Calculated properties

At the transition-state theory on optB88-vdW//r²SCAN+rVV10 level, the reaction O-[C3H9Si]* + ZnEt2 → O-ZnEt* + [C3H9Si]Et (ZnEt2 = diethylzinc) at a full inhibitor layer of (dimethylamino)trimethylsilane (bound by SiMe3(NMe2) + H* → SiC3H9* + C2H7N; 2.8 per nm²), less one molecule per cell, on amorphous SiO2 surface bearing 4.1 OH groups per nm² (1.45 nm² cell, gas at 10 Pa) (remark: not checked against measurements; one patch of a glass that a learned potential made; the slab has a lower form; with estimated vibrations) shows a log10 of the rate constant of the reaction from the adsorbed state in s⁻¹ (250 °C) of -10.7.
At the transition-state theory on ωB97M-V//r²SCAN+rVV10 level, the reaction Ru(tmm)(CO)3 → Ru(tmm)(CO)2* + CO (Ru(tmm)(CO)3 = tricarbonyl(trimethylenemethane)ruthenium) at a full inhibitor layer of 1,2,4-triazole (bound by triazole + NH2* → C2H2N3* + NH3; 3.4 per nm²), less one molecule per cell, on amorphous Si3N4 with 4.3 NH2 and 4.3 NH per nm² (1.16 nm² cell, gas at 10 Pa) (remark: not checked against measurements; its edge-sharing tetrahedra may be unusually reactive; one patch of a glass that a learned potential made; the slab has a lower form; with estimated vibrations) shows a log10 of the rate constant of the reaction from the adsorbed state in s⁻¹ (250 °C) of -3.4.